MS-PBEl gives the orthorhombic Ca2MgO3(100) surface (#71) (9.7 Å film) an electron affinity of 1.37 eV.
r2SCAN+D3(BJ) predicts that the orthorhombic Ca2GeS4(001) surface (#70) (3.8 Å film) has an electron affinity of 3.38 eV.
HISS predicts that a two-dimensional (2D) nanosheet of monoclinic USb2O6 (#12) (1 layer) has an electron affinity of 2.79 eV.
r²SCAN gives the perovskite LuGaO3(100) surface (#62) (5.5 Å film) an electron affinity of 3.06 eV.
MS1 gives the rhombohedral MgPb3S2Se2(10-10) surface (#166) (5.9 Å film) an electron affinity of 3.90 eV.
r²SCAN gives the (010) surface of KCN (Cc) (10.9 Å film) an electron affinity of 0.61 eV.
LDA gives the (100) surface of Hg2SeTe (Pmn21) (9.0 Å film) an electron affinity of 4.73 eV.
HSE06 predicts that the monoclinic Pb4SnSe2Te3(010) surface (#8) (6.7 Å film) has an electron affinity of 3.89 eV.
HISS+SOC gives the (110) surface of Tl4InBr5 (I4/m) (14.6 Å film) an electron affinity of 2.88 eV.
r2SCAN+D3(BJ) gives a sheet of SnPt3S4Se4 (Cm) (2 layers) (remark: doubtful) an electron affinity of 4.99 eV.
MS-PBEl predicts that the hexagonal Sr2Zn2GeSn(11-20) surface (#187) (8.9 Å film) has an electron affinity of 3.01 eV.
r2SCAN+D3(BJ) predicts that a sheet of Hf2ZrSnS8 (Pm) (2 layers) has an electron affinity of 5.65 eV.
TASK gives the monoclinic Li4SeO5(001) surface (#15) (11.6 Å film) an electron affinity of 1.09 eV.
mTASK predicts that the rhombohedral BaHfP2(11-20) surface (#166) (3.9 Å film) has an electron affinity of 1.54 eV.
vdW-DF-cx predicts that the hexagonal lanthanum fluoride sulfide(11-20) surface (#187) (16.4 Å film) has an electron affinity of 3.40 eV.
TASK predicts that a sheet of HfZr3S8 (R-3m) (3 layers) has an electron affinity of 5.04 eV.
PBE0@PBE gives the (11-20) surface of Ba2TlPCl2 (P-6m2) (6.6 Å film) an electron affinity of 1.92 eV.
optB88-vdW gives the (11-20) surface of Zn3S2Te (P3m1) (7.9 Å film) an electron affinity of 3.62 eV.
optB86b-vdW predicts that the (010) surface of La2SnO5 (Pbam) (9.7 Å film) has an electron affinity of 2.34 eV.
r2SCAN+rVV10 gives the orthorhombic MgVO3(010) surface (#63) (15.2 Å film) an electron affinity of 3.74 eV.
HISS+SOC predicts that the (010) surface of CaLaAgTe3 (P21/m) (6.5 Å film) has an electron affinity of 3.63 eV.
LDA predicts that the monoclinic Ge3SSeTe(010) surface (#8) (7.9 Å film) has an electron affinity of 4.21 eV.
r2SCAN+rVV10 gives the tetragonal CaCu2GeS4(100) surface (#121) (14.5 Å film) an electron affinity of 3.68 eV.
r²SCAN gives the tetragonal plutonium oxyfluoride(100) surface (#129) (5.9 Å film) an electron affinity of 1.74 eV.